First-principles data

Calculations on tetragonal TaNbSi₂P₂ [P4mm] with SCAN yield a density of states within about 0.4 eV of the Fermi energy of 0.210 states/eV per atom.

With DFT (r2SCAN), we obtain for Gd substituting for Nb in NbO [Pm-3m] (1 in 12) a density of states within about 0.4 eV of the Fermi energy of 0.301 states/eV per atom, a spin polarization ratio near the Fermi energy of -1.25 %, a M_tot per cell of 6.965 Bohr magnetons and a max. atomic spin moment ms of 6.840 Bohr magnetons.

With DFT-PBEsol, we obtain for tetragonal Co₅WSi₄ [P4/mmm] a density of states within about 0.4 eV of the Fermi energy of 0.678 states/eV per atom, a spin polarization ratio near the Fermi energy of -4.48 % and a max. atomic spin moment ms of 0.510 Bohr magnetons.

With DFT-PBEsol, we obtain for a neutral Pt monovacancy (V_Pt) in tetragonal Hf₂MoPt [P4/mmm] (32-atom cell) a density of states within about 0.4 eV of the Fermi energy of 0.693 states/eV per atom.

Calculations on Al incorporated on the Ga sublattice (Al_Ga) (12-fold site) in tetragonal AgGa₆ [P4/mmm] (1 in 24) with DFT-PBEsol yield a density of states within about 0.4 eV of the Fermi energy of 0.362 states/eV per atom.

Calculations on a neutral Ag monovacancy (V_Ag) in tetragonal Au₄Ag₄Sn [I4/mmm] (27-atom cell) with DFT (LDA) yield a density of states within about 0.4 eV of the Fermi energy of 0.294 states/eV per atom.

Calculations on tetragonal Sc₅P₄O [I4] with SCAN yield a density of states within about 0.4 eV of the Fermi energy of 0.203 states/eV per atom.

Calculations on Pb incorporated on the Sb sublattice (Pb_Sb) in trigonal La₆RhSb₂ [P31m] (1 in 6) with DFT (r2SCAN) yield a density of states within about 0.4 eV of the Fermi energy of 1.124 states/eV per atom.

Calculations on Ba substituting for Y in AlB2-type YB2 [P6/mmm] (1 in 8) with WC yield a density of states within about 0.4 eV of the Fermi energy of 0.427 states/eV per atom.

Calculations on Fe3Al [Fm-3m] with TM yield a density of states within about 0.4 eV of the Fermi energy of 0.953 states/eV per atom, a spin polarization ratio near the Fermi energy of -33.47 % and a max. atomic spin moment ms of 2.322 Bohr magnetons. Measurements on it find an ordered moment of 2.18 μB (DO3, for Fe, 300 K, Fe_II site, spin moment, corrected to perfect atomic order).

Calculations on tetragonal CrAu₆In [P4/mmm] with DFT-PBEsol (remark: not the ground state) yield a density of states within about 0.4 eV of the Fermi energy of 0.426 states/eV per atom, a spin polarization ratio near the Fermi energy of 5.27 % and a max. atomic spin moment ms of 3.716 Bohr magnetons.

Calculations on monoclinic Zr₂Ti₃CrN₆ [C2/m] with TM yield a density of states within about 0.4 eV of the Fermi energy of 0.387 states/eV per atom, a spin polarization ratio near the Fermi energy of -6.45 % and a max. atomic spin moment ms of 2.153 Bohr magnetons.